First-principles data

andalusite (Al₂SiO₅), Hg substituting for Al (HgAl) (5-fold site), 1/8 substitution | r2SCAN+rVV10 | total spin moment per cell: 1 μ_B | maximum atom-resolved spin moment: 0.286 μ_B
Pb2Sn2SeTe3 (space group R3m) | r²SCAN | cell parameter a: 8.984 angstrom | lattice parameter c: 44.59 angstrom
trigonal RuRh(101̄1) surface (space group P3̄m1), 9.0 Å thin film | HISS (remark: doubtful: it includes the strain energy of another functional's geometry) | surface energy per unit area: 3.21 J/m²
monoclinic BaCrSeO₆ (space group C2), neutral Ba interstitial (Baᵢ), 27 atoms per supercell | TASK | total spin moment per cell: 8.001 μ_B | maximum atom-resolved spin moment: 2.960 μ_B
cubic Pd₃Bi₂S₂ (space group I2₁3), neutral Pd vacancy (VPd), 28 atoms per supercell | r2SCAN+rVV10 | DOS near E_F (about ±0.4 eV): 0.289 states/eV per atom
monoclinic In₈AlGaP₄Sb₆ (space group C2) | GGA-PBEsol (remark: doubtful: it relaxed to a cell whose proportions differ from the given one's by over 8%) | volume: 29.5 A^3/atom
rhombohedral Na₂YInI₆ (space group R3), Hg substituting for Na (HgNa) (site 2 of 2), 1/6 substitution | DD-RSH-CAM | calculated largest E_g near the Fermi energy: 1.841 eV | calculated electronic gap between occupied and empty levels: 1.576 eV | total spin moment per cell: 1 μ_B | maximum atom-resolved spin moment: 0.471 μ_B
monoclinic CdSiPAs (space group Cc) | PET-OMat-S (machine-learned potential) | lowest q = 0 optical phonon frequency ν_opt (minus sign if imaginary): 56.76 cm^-1
InCrO3 (space group Pnma), (100) surface, 5.4 Å film | GGA-PBEsol (remark: not the ground state) | maximum atom-resolved spin moment: 2.267 μ_B
hexagonal YHg₃ (space group P6₃/mmc) | r²SCAN | DOS near E_F (about ±0.4 eV): 0.506 states/eV per atom
γ-TeO2 (space group P212121), (100) surface, 4.3 Å film | HISS (remark: doubtful: it includes the strain energy of another functional's geometry) | surface energy per unit area: 0.14 J/m²
orthorhombic CaGa₂Al(001) surface (space group Pnma), 5.6 Å thin film | HSE | DOS near E_F (about ±0.2 eV): 0.272 states/eV per atom